First-principles data

RbK₂Mg₃H₉ (space group R3̄m)
functional: HSE06 hybrid DFT
computed minimum direct band gap: 4.50 eV
computed E_g (with SOC): 3.88 eV

La₄IrPSe₂ (space group P2/m)
functional: r²SCAN+rVV10
closest La–Ir contact distance: 2.81 Å
closest La–P contact distance: 2.94 Å
closest La–Se contact distance: 3.07 Å

SmZn₃ (space group Pnma)
functional: r2SCAN meta-GGA
Im ε_inter at ħω = 3 eV: 16
Im ε_inter at ħω = 5 eV: 7.3

ordered Hg₀.₂₅Cd₀.₇₅Se (space group P4̄3m)
functional: HSE06 hybrid DFT
computed bandgap energy: 1.06 eV

Mg₅Ag₃ (space group I4/mcm)
functional: r2SCAN meta-GGA
density of electronic states at ε_F: 0.17 per eV per atom

Cs(Cl2)(NO3)2 (space group P-1)
functional: r2SCAN meta-GGA
number of electrons in occupied 2p states per O atom: 4.4
barycentre of the filled part of the O 2p band referenced to the Fermi energy: -3.38 eV

C₁₄H₈O₄ (space group P2₁/c)
functional: r²SCAN+rVV10
electron mass 2° off the a-axis: 1.1 m₀
m_e* along b: 2.0 m₀
electron effective mass at 2° from c*: 15 m₀

La₇SbSe₅ (space group Cmcm)
functional: r²SCAN+rVV10
zz component of the Sb electric-field-gradient tensor in its principal axis system: -9.22 ×10²¹ V/m²
quadrupole asymmetry parameter for antimony: 0.89
magnitude of the Sb quadrupole coupling constant: 121 MHz
highest nuclear quadrupole resonance frequency of antimony: 32.6 MHz

Li₁₃Si₄ (space group Pbam)
functional: r2SCAN meta-GGA
Im ε_inter at ħω = 0.5 eV: 6.3
Im ε_inter at ħω = 0.75 eV: 8.4
Im ε_inter at ħω = 1 eV: 12
Im ε_inter at ħω = 1.25 eV: 11
Im ε_inter at ħω = 1.5 eV: 9.1
Im ε_inter at ħω = 2 eV: 9.9

NbRu₃Ge₂ (space group P4/mmm)
functional: r2SCAN meta-GGA
shear modulus: 74.7 GPa
tensile modulus: 203 GPa
Poisson's ratio: 0.36
density ρ: 10.5 g/cm3
B: 242 GPa
universal anisotropy index A^U: 0.15

SrRhN (space group P4₂/mmc)
functional: r2SCAN meta-GGA
L* value: 69
CIELAB red-green coordinate a*: 15
b*: -4
chroma (C*_ab): 16

SrSbS2F (space group P4/nmm)
functional: r²SCAN+rVV10
ΔE(VB1–VB2): 0.00 eV

Na6(PO4)2·H2O (space group C2/c)
functional: r2SCAN meta-GGA
distance to the convex hull: 0.0 meV per atom
E_coh per atom: 4.46 eV atom⁻¹
density ρ: 2.72 g/cm3

C₁₈H₁₆ClN₂OP (space group P1̄)
functional: r²SCAN+rVV10
average Bader charge of C: -0.02 e
average Bader charge of H: 0.10 e
average Bader charge of P: 3.19 e
average Bader charge of O: -1.53 e
average Bader charge of N: -1.31 e
average Bader charge of Cl: -0.27 e

YPt₂In₇ (space group I4/mmm)
functional: r2SCAN meta-GGA
N_4d(E_F) of Y in states/(eV·Y atom): 0.50
N_5d(E_F) of Pt in states/(eV·Pt atom): 0.15
N_5s(E_F) of In in states/(eV·In atom): 0.055
N_5p(E_F) of In in states/(eV·In atom): 0.23

Zr₂CoCuZn (space group P2₁/m)
functional: r2SCAN meta-GGA
formation enthalpy: -0.21 eV atom⁻¹

Hf₂Cu₂Sn (space group Cmmm)
functional: r2SCAN meta-GGA
volume: 17.5 Å^3/atom

Rb₂CoF₄ (space group I4/mmm)
functional: r²SCAN+U
stiffness coefficient c11: 87.9 GPa
stiffness coefficient c12: 29.9 GPa
stiffness coefficient c13: 27.3 GPa
stiffness coefficient c33: 80.6 GPa
stiffness coefficient c44: 12.3 GPa
stiffness coefficient c66: 27.9 GPa

La2Ag4In5 (space group Immm)
functional: r2SCAN meta-GGA
bare intraband plasma frequency ħω_p: 3.78 eV
minimum unscreened ħω_p over polarizations: 3.18 eV
first (lowest) plasmon energy: 11.15 eV
plasmonic quality factor −ε_1/ε_2 at 633 nm: 0.35
solar-weighted absorptance of an optically thick sample: 37 %
fraction of daylight transmitted by a 10-nm-thick film: 23 %

ZnHfN₂ (space group P3m1)
functional: r2SCAN meta-GGA
zz component of the Zn electric-field-gradient tensor in its principal axis system: -6.33 ×10²¹ V/m²
quadrupole asymmetry parameter for zinc: 0.00
magnitude of the Zn quadrupole coupling constant: 18.7 MHz
highest nuclear quadrupole resonance frequency of zinc: 5.61 MHz
zz component of the Hf electric-field-gradient tensor in its principal axis system: 17.7 ×10²¹ V/m²
quadrupole asymmetry parameter for hafnium: 0.00

KNa₂NpCl₆ (space group R3)
functional: r²SCAN+rVV10
electron density-of-states effective mass: 25 m₀
N_c at 300 K: 3.1e+21 cm^-3
CB1–CB2 separation within the CBM spin channel: 0.11 eV
ΔE from CBM to opposite-spin CBM: 0.77 eV
valence-band density-of-states effective mass: 21 m₀
N_v at 300 K: 2.4e+21 cm^-3

Mg₆Pb₂Ge (space group Immm)
functional: r2SCAN meta-GGA
computed bandgap energy: 0.21 eV

RbCeGaS4 (space group P21/m)
functional: r²SCAN+rVV10
band center ε_4s − E_VBM of occupied Ga states: -7.93 eV
number of electrons in occupied 4p states per Ga atom: 1.7
number of electrons in occupied 3p states per S atom: 4.6
band center ε_3p − E_VBM of occupied S states: -2.06 eV

Rb₂K₃NaF₆ (space group C2/m)
functional: r2SCAN meta-GGA
average Bader charge of Rb: 0.88 e
average Bader charge of K: 0.87 e
average Bader charge of Na: 0.91 e
average Bader charge of F: -0.88 e